| formula | symmetry | case | method | remark | result | lab value |
|---|---|---|---|---|---|---|
| cubic yttrium platinum bismuthide | F-43m | Ag_Bi, 1 in 8 | GGA-PBEsol | - | calculated E_gap (HOMO-LUMO) 0.000 eV | - |
| cubic germanium antimonide(001) slab | Fm-3m | 8.6 Å film | optB88-vdW | - | work function 4.57 eV | - |
| MnP-type PtGe | Pnma | (100) surface, 5.7 Å film | GGA-PBE | - | work function 4.84 eV | - |
| tetragonal Cd₃PbS₂Se₂ | I4/mmm | - | GGA-PBEsol | - | ΔHf -0.49 eV/atom | - |
| rhombohedral ordered Cd₀.₂Zn₀.₈S₀.₈Se₀.₂ | R3m | - | Stillinger-Weber (force field) | - | arithmetic mean of the Voigt and Reuss shear moduli 30.80 GPa; Hill-averaged Young's modulus 82.17 GPa; second-order elastic constant C11 128.2 GPa; second-order elastic constant C12 61.66 GPa; second-order elastic constant C13 58.29 GPa; second-order elastic constant C33 129.8 GPa | - |
| B2 RuTi(110) slab | Pm-3m | 13.1 Å film | r2SCAN+rVV10 | - | calculated VBM–CBM gap 0.00 eV | bulk RuTi (B2, Pm-3m): band gap 0 eV (a metal, no gap) |
| monoclinic AlInN₄ScY | Cm | - | GGA-PBE | doubtful | hole effective mass (harmonic mean over directions) 2.102 m0 | - |
| cubic Li₃Cd intermetallic | Fm-3m | - | PBEsol+D3 | - | calculated VBM–CBM gap 0.00 eV | - |
| monoclinic AlNO₄(100) slab | P2₁ | 11.6 Å film | PW91 | - | ionization potential 7.41 eV | - |
| 2H-silicon carbide(10-10) slab | P6₃mc | 8.0 Å film, hydrogen-capped | PET-OMat-S (machine-learned potential) | - | surface energy referenced to the bulk and molecular H₂ -0.154 J/m2 | - |
| NaCl-type barium sulphide(110) slab | - | 20.2 Å film | GGA-PBE | - | EA 2.16 eV | BaS (cubic, Fm-3m): electron affinity 0.84 eV (800 K) |
| YIn2GaO6 | R3 | neutral Ga interstitial, 40-atom cell | r²SCAN | - | calculated maximum gap around the Fermi energy 1.474 eV; calculated E_gap (HOMO-LUMO) 0.000 eV | - |